Compound	Space group	Case	Theory	Remark	Substitution energy [eV]
CsCl-type ScAl	-	Ta-on-Sc substitution (TaSc), on 1 of 16 sublattice sites	DFT (PBE)	doubtful: it includes the strain energy of another functional's geometry	1.50
trigonal Nb4WCN4	#156	S-on-N substitution (SN) (site 2 of 4), on 1 of 16 sublattice sites	DFT (PBE)	doubtful: it includes the strain energy of another functional's geometry	2.25
Ti4Sb3	I-43d	Cd substituting for Sb, 1 in 12	PET-OMat-S (machine-learned potential)	-	1.39
monoclinic TiSn3S6Se2	#8	Br-on-Se substitution (BrSe) (next to 2 Sn and 1 Ti), on 1 of 4 sublattice sites	DFT (PBE)	doubtful: it includes the strain energy of another functional's geometry	-0.91
monoclinic ordered Ge0.9Si0.1	#8	Ga-on-Ge substitution (GaGe) (site 3 of 9), on 1 of 27 sublattice sites	LAK	doubtful: it includes the strain energy of another functional's geometry	0.21
NbMo3N4	P-6m2	Zr substituting for Nb, 1 in 4	DFT (PBEsol)	-	-0.20
ZrTiMoSi6	P2	Hf substituting for Zr, 1 in 4	MACE-MPA-0 (machine-learned potential)	-	0.11
orthorhombic BaLaAuSi3	#38	As-on-Si substitution (AsSi) (site 1 of 6), on 1 of 12 sublattice sites	PET-OMat-S (machine-learned potential)	-	-0.64
tetragonal LaNbO4	#88	Zr-on-La substitution (ZrLa), on 1 of 4 sublattice sites	MACE-MPA-0 (machine-learned potential)	-	1.67
cubic ZnS	-	N-on-S substitution (NS), on 1 of 16 sublattice sites	DFT (PBEsol)	doubtful	2.96
trigonal HfTa2C3	#164	N-on-C substitution (NC) (next to 3 Hf and 3 Ta), on 1 of 12 sublattice sites	DFT (PBE)	doubtful: it includes the strain energy of another functional's geometry	-1.51
tetragonal HfZrGeTiO8	#82	Nb-on-Hf substitution (NbHf), on 1 of 4 sublattice sites	DFT (PBE)	doubtful: it includes the strain energy of another functional's geometry	4.06